Calculated properties

* Zn4TeSe2S [P-42m]: PET-OMat-S+D3(BJ) (machine-learned potential) (remark: without LO-TO splitting) top optical phonon 275 cm-1
* Al3CoPt4 [P3m1]: PBE (remark: doubtful: it includes the strain energy of another functional's geometry) energy of formation -0.53 eV/atom